Computed values

| Formula | System | Theory | Remark | Result |
|---|---|---|---|---|
| clean W(110) surface | reaction Ru(tmm)(CO)3 → C7H5O3Ru* + H* (by C-H scission; Ru(tmm)(CO)3 = tricarbonyl(trimethylenemethane)ruthenium) at a full inhibitor layer of butanethiol (bound by BuSH → C4H9* + S* + ½ H2; 2.7 per nm²), less one molecule per cell,, supercell area of 1.48 nm² | rev-vdW-DF2//r2SCAN+rVV10 | not checked against measurements; no path to this product was searched; other bonds change too; the inhibitors move aside, over an unknown barrier | reaction energy (from the separated reactants to the adsorbed products) -3.66 eV |
| reaction MoCp2* → Mo(Cp)* + (Cp)* on Mo(111) | - | rev-vdW-DF2 | this method puts whole depositions too far uphill | reaction energy (each species adsorbed separately) -0.63 eV |
| clean Ru(0001) surface | reaction [C2H2O2]H* + RuO4 → [C2H2O2]ORuO2(OH)* at a full inhibitor layer of acetic acid (bound by AcOH → C2H3O2* + ½ H2; 7.6 per nm²), supercell area of 1.57 nm² | r2SCAN+rVV10 | not checked against measurements | reaction energy (from the separated reactants to the adsorbed products) -1.17 eV |
| CH3CCH2* → CH3CCH* + H* on Co/Si-terminated CoSi(100) | - | rev-vdW-DF2 | not checked against measurements | reaction energy (each species adsorbed separately) 0.71 eV |
| surface decomposition of PH2* to PH* + H* on the Si termination of tetragonal-phase MoSi2(112) | - | r2SCAN+rVV10//rev-vdW-DF2 | not checked against measurements | reaction energy (each species adsorbed separately) -0.56 eV |
| reaction SiCH3* → CH3* + Si* on Si-terminated IrSi(011) (axes b < a < c) | - | r2SCAN+rVV10//rev-vdW-DF2 | not checked against measurements | reaction energy (each species adsorbed separately) -0.09 eV |
| a-SiO2 slab with 4.1 surface OH per nm² | reaction O-H* + Ru(EtCp)(dmpd) → O-Ru(EtCp)* + Hdmpd (Ru(EtCp)(dmpd) = (2,4-dimethylpentadienyl)(ethylcyclopentadienyl)ruthenium), supercell area of 1.45 nm² | optB88-vdW//r2SCAN+rVV10 | not checked against measurements; one patch of a glass that a learned potential made; the slab has a lower form | reaction energy (from the separated reactants to the adsorbed products) -1.33 eV; reaction energy (from the separated reactants to the separated products) 0.59 eV; reaction energy (from the separated reactants to the separated products, with the surface annealed) 0.48 eV; desorption energy of the gaseous product 1.92 eV |
| elementary step cyclo[C(CH2CH3)(SiCl3)CHCHCHCH]* → C5H4Et* + SiCl3* on CsCl-type RuSi(110) (Ru/Si termination) | - | rev-vdW-DF2 | not checked against measurements | reaction energy (each species adsorbed separately) -1.48 eV |
| O-terminated TiN(111) with 1 ML O on the sites of the next N layer and H on 1/3 of the O atoms | reaction O-H* + Ru(tmm)(CO)3 → O-Ru(CO)3(tmm·H)* (Ru(tmm)(CO)3 = tricarbonyl(trimethylenemethane)ruthenium), supercell area of 0.93 nm² | r2SCAN+rVV10 | not checked against measurements | reaction energy (from the separated reactants to the adsorbed products) -0.66 eV |
| the reaction HiPr-amd* → iPr-amd* + H* on Co(0001) | HiPr-amd: N,N'-diisopropylacetamidine, iPr-amd: N,N'-diisopropylacetamidinate | rev-vdW-DF2 | not checked against measurements | reaction energy (each species adsorbed separately) -0.37 eV |
| Mo(HCl)(NH)Cl3* → Mo(NH)Cl3* + HCl* on the Mo/N-terminated β-Mo2N(001) surface | - | rev-vdW-DF2 | this method puts whole depositions too far uphill; the program warned about an electronic state | reaction energy (each species adsorbed separately) -0.04 eV |
| a-HfO2 slab with 6.7 surface OH per nm² | reaction O-H* + SnCl4 → O-SnCl3* + HCl, supercell area of 1.19 nm² | r2SCAN+rVV10 | not checked against measurements; one patch of a glass that a learned potential made | reaction energy (from the separated reactants to the adsorbed products) -0.74 eV; reaction energy (from the separated reactants to the separated products) -0.59 eV; desorption energy of the gaseous product 0.15 eV |
| reaction AlH2(hfac)* → AlH(hfac)* + H* on Rh(111) | hfac: hexafluoroacetylacetonate | r2SCAN+rVV10//rev-vdW-DF2 | this method puts whole depositions too far uphill; the slab's lower magnetic state isn't used | reaction energy (each species adsorbed separately) -0.75 eV |
| a-Al2O3 slab with 7.2 surface OH per nm² | reaction [C2H5O]* + Hf(NMe2)4 → NMe2* + [C2H5O]Hf(NMe2)3 (Hf(NMe2)4 = tetrakis(dimethylamido)hafnium) at a full inhibitor layer of ethanol (bound by EtOH + OH* → C2H5O* + H2O; 5.4 per nm²), supercell area of 1.11 nm² | optB88-vdW//r2SCAN+rVV10 | not checked against measurements; in the adsorbed product the ligand only bridges to the surface; one patch of a glass that a learned potential made; the slab has a lower form | reaction energy (from the separated reactants to the adsorbed products) -0.21 eV |
| CH2CH* → C2H2* + H* on Ir(211) | - | r2SCAN+rVV10//rev-vdW-DF2 | not checked against measurements | reaction energy (each species adsorbed separately) -0.59 eV |
| hydroxylated (010) surface of β-Ga2O3 with terminal and bridging OH densities of 5.8 and 5.8 nm⁻², respectively | reaction O-H* + TiCl4 → O-TiCl3* + HCl (first ligand exchange), surface supercell of 1.37 nm² | rev-vdW-DF2//r2SCAN+rVV10 | not checked against measurements; other bonds change too | reaction energy (from the separated reactants to the separated products) -0.72 eV; reaction energy (from the separated reactants to the adsorbed products, before desorption) -1.16 eV; desorption energy of the gaseous product 0.44 eV |
| SiHBr2* decomposition to SiBr2* + H* on the Si termination of C49-TiSi2(021) in the a < c < b cell setting | - | r2SCAN+rVV10//rev-vdW-DF2 | not checked against measurements | reaction energy (each species adsorbed separately) -0.35 eV |
| the reaction Al(dmap)(CH3)2* → Al(CH3)2* + dmap* on Al-terminated θ-CuAl2(001) | dmap: 1-dimethylamino-2-propoxide | r2SCAN+rVV10//rev-vdW-DF2 | this method puts whole depositions too far uphill | reaction energy (each species adsorbed separately) 0.09 eV |
| Si(100)-(2×1):Cl with one Cl on each dimer atom | etch step (*Si)SiCl3 + *Si-Cl → *Si-*Si + SiCl4(g), where the two that stay were already bonded before the step (SiCl4 leaving, with a neighbour's Cl; once the site has reacted with 2 HCl), cell area 1.18 nm² | HSE06-D3(BJ)//r2SCAN+rVV10 with a CCSD(T) cluster correction | not checked against measurements; includes the strain of a crowded layer | reaction energy (to the adsorbed products, before desorption) 0.74 eV |
| β-Si3N4(0001) terminated with 6.0 NH2 and 6.0 NH groups per nm² | reaction Hf-N-H* + SiH2Cl2 → Hf-N-SiH2Cl* + HCl (next cycle's ligand exchange; following N-H* + HfCl4 → N-HfCl3* + HCl and then N-HfCl3* + NH3 → N-HfCl2(NH2)* + HCl and then N-HfCl2(NH2)* + NH3 → N-HfCl(NH2)2* + HCl and then N-HfCl(NH2)2* + NH3 → N-Hf(NH2)3* + HCl; the grafted Hf is bonded to one N and two NH2 of the surface), surface supercell of 1.50 nm² | RPBE//r2SCAN+rVV10 | not checked against measurements; other bonds change too | reaction energy (from the separated reactants to the separated products) 0.21 eV; reaction energy (from the separated reactants to the adsorbed products, before desorption) -0.16 eV; desorption energy of the gaseous product 0.37 eV |
| reaction Ni(dmap)* + H* → Ni* + Hdmap* on Ni/Si-terminated NiSi(111) | Hdmap: 1-dimethylamino-2-propanol, dmap: 1-dimethylamino-2-propoxide | RPBE//rev-vdW-DF2 | this method puts whole depositions too far uphill | reaction energy (each species adsorbed separately) 1.65 eV |
| the reaction Si(CH3)(N(C(CH3)(NCH3))(CH3))* → Me-amd* + SiCH3* on Cu(111) | Me-amd: N,N'-dimethylacetamidinate | r2SCAN+rVV10//rev-vdW-DF2 | not checked against measurements | reaction energy (each species adsorbed separately) 0.17 eV |
| elementary step CNH2* → NH2* + C* on Mo3Si(110) with Si termination | - | rev-vdW-DF2 | not checked against measurements | reaction energy (each species adsorbed separately) 0.06 eV |